{"compound": "Sn3PdCa3", "space_group": "C2/m", "method": "r2SCAN", "ΔEf [eV per atom]": -0.80}
{"compound": "PdCu2Cs2Br6", "space_group": "C2/m", "method": "r2SCAN+rVV10", "ΔEf [eV per atom]": -1.01}